According to r2SCAN meta-GGA, AcUPO2 (Cmcm) has an electron band mass of 0.59 m0.
According to r2SCAN+rVV10, Sr6Bi2AsP (P21/c) has an electron band mass of 0.16 m0.
At the r2SCAN+rVV10 level, C19H16O3 (P-1) shows a mean Bader basin volume V_Bader of C of 9.8 Å^3, a mean Bader basin volume V_Bader of H of 6.3 Å^3 and a mean Bader basin volume V_Bader of O of 16.3 Å^3.
At the r2SCAN meta-GGA level, orthorhombic Ca2Zn4Al3 (Cmce, orthorhombic) shows an interband ε_2 at 3 eV of 11 and an interband ε_2 at 5 eV of 4.6.
According to r2SCAN+U, MgMnVF6 (P42nm) has a band gap pressure coefficient of 12.8 meV/GPa, a calculated ∂E_g/∂(ln V) of -1.30 eV, a calculated slope of the minimum direct gap vs. ln(V/V_0) of -0.69 eV, a normalized volume derivative of the magnetic moment, (V/M)(dM/dV) of 0.06 and an inverse volume compressibility of 102 GPa.
At the r2SCAN meta-GGA level, monoclinic KBS4O14 (Cc, monoclinic) shows an average partial charge on potassium by Bader partitioning of 0.93 e, an average partial charge on boron by Bader partitioning of 2.45 e, an average partial charge on sulfur by Bader partitioning of 3.96 e and an average partial charge on oxygen by Bader partitioning of -1.37 e.
At the r2SCAN+rVV10 shifted to the HSE06 gap level, orthorhombic SrLa2Te4 (Imma, orthorhombic) shows a refractive index along the a axis at 589 nm of 3.05, a refractive index n along [010] at λ = 589 nm of 3.01 and a n (E ∥ c, λ = 589 nm) of 3.24.
According to r2SCAN meta-GGA, orthorhombic Ru2InP (Pmmn, orthorhombic) has a DOS at E_F of 0.47 per eV per atom.